We ran PET-OMAD-S (machine-learned potential) on tetragonal Cs₂HfCl₄Br₂ (I4/mmm, No. 139) (remark: without LO-TO splitting) and found that its highest phonon wavenumber at q = 0 (without LO–TO splitting) is 303 cm⁻¹.
When trigonal MgCd₅S₂Te₄ (P3m1, No. 156) (at 6 GPa) is calculated with MS-B86bl, the V/N is 28 Å3/atom.
We ran HISS on TiP-type MoC (on the lattice of MoN) and found that its lowest q = 0 optical phonon frequency ν_opt (minus sign if imaginary) is 168.4 cm⁻¹.
We ran HSE06 hybrid DFT on orthorhombic Y₆Zn₃AlGa₂ (Immm, No. 71) (+1.2% uniaxial strain along [001]) and found that its calculated energy gap is 0.0 eV.
We ran SevenNet-0 (machine-learned potential) on trigonal CdZn₃Se₃Te (P3m1, No. 156) (-0.75% uniaxial strain along [11-20]) and found that its V/N is 26 Å3/atom.
We ran GGA-PBEsol on cubic ScIr₂Ga (Fm3̄m, No. 225) (+2% biaxial strain in the (110) plane, other dimensions held) and found that its lowest q = 0 optical phonon frequency ν_opt (minus sign if imaginary) is 139.0 cm⁻¹.
We ran GFN1-xTB (tight binding) on rhombohedral ordered Ge₀.₂₅Si₀.₇₅ (R3m, No. 160) (-1.6% biaxial strain in the (0001) plane) and found that its energy relative to the unstrained structure is 6.469 meV per atom and its mean in-plane stress σ∥ (positive = tensile) is -2.935 GPa.
We ran r²SCAN+D3(BJ) on monoclinic NaHClBr (Cm, No. 8) (-0.75% biaxial strain in the (100) plane) and found that its energy relative to the unstrained structure is -0.030 meV per atom and its mean in-plane stress σ∥ (positive = tensile) is 0.039 GPa.
We ran r2SCAN meta-GGA on rhombohedral MgCd₂WO₆ (R3, No. 146) (remark: without LO-TO splitting) and found that its highest phonon wavenumber at q = 0 (without LO–TO splitting) is 818 cm⁻¹.
When trigonal Mg₂Hg₂Se₃Te (P3m1, No. 156) is calculated with SevenNet-l3i5 (machine-learned potential), the lowest q = 0 optical phonon frequency ν_opt (minus sign if imaginary) is 21.31 cm⁻¹.
When rhombohedral Rb₃MoO₃F₃ (R3, No. 146) is calculated with HSE06+BSE, the binding energy of the lowest zero-momentum exciton is 3.690 eV and the optical gap (lowest bright exciton) is 3.576 eV.
When tetragonal KRbH₂F₄ (I422, No. 97) is calculated with GGA-PBEsol (remark: without LO-TO splitting), the highest phonon wavenumber at q = 0 (without LO–TO splitting) is 1574 cm⁻¹.
When MnP-type ZrTe (Pnma) is calculated with PET-OMat-S (machine-learned potential), the lowest q = 0 optical phonon frequency ν_opt (minus sign if imaginary) is 79.73 cm⁻¹.
When trigonal InAl₅As₃P₃ (P3m1, No. 156) is calculated with r2SCAN meta-GGA, the electron band mass is 0.33 mₑ.
When rhombohedral RbIrSe₂ (R3m, No. 160) is calculated with PET-OMat-S (machine-learned potential), the bulk elastic modulus is 54 GPa.
When hexagonal ScNi₃B₂ (P6/mmm, No. 191) is calculated with optB88-vdW, the density of electronic states g(E) within roughly 0.4 eV on either side of the Fermi level is 0.687 states/eV per atom.